Calculated properties

hafnium dioxide (Pca2$_1$, no. 29), N at the O position, charge +2, spin 1/2, on the O site with 3 Hf at a mean 2.10 Å, about C1 symmetry, nucleus: O with 3 Hf at 2.05 to 2.14 Å, 2.54 Å from the atom with the most spin by r2SCAN on HSE06 geometries (remark: the electron may be partly the host's own; in a test radical the isotropic part was over 25% off the all-electron value) => ¹⁷O A$_{iso}$ -12.7 MHz, axial component of the ¹⁷O hyperfine tensor, (A∥ − A$_{iso}$)/2 -6.80 MHz
α-quartz silicon dioxide, O vacancy adjacent to Hf at the Si position, charge +1, spin 1/2, about C1 symmetry, nucleus: O with 2 Si at 1.58 to 1.64 Å, 1.58 Å from the atom with the most spin by r2SCAN on HSE06 geometries (remark: this charge is never the stable one; in a test radical the isotropic part was over 25% off the all-electron value) => ¹⁷O A$_{iso}$ -38.2 MHz, axial component of the ¹⁷O hyperfine tensor, (A∥ − A$_{iso}$)/2 -12.5 MHz
alpha-Al2O3 (R-3c), Si on Al's site next to interstitial H, charge +1, spin 1/2, about C1 symmetry, nucleus: O with 4 Al at 1.84 to 1.98 Å and 1 H at 2.03 Å, 2.03 Å from the atom with the most spin by PBEsol on HSE06 geometries (remark: this charge is never the stable one) => ¹⁷O A$_{iso}$ -36.2 MHz, axial component of the ¹⁷O hyperfine tensor, (A∥ − A$_{iso}$)/2 -9.13 MHz, quadrupolar coupling constant χ of oxygen-17 2.05 MHz, site spin magnetisation (Voronoi-cell integration) 0.053 electrons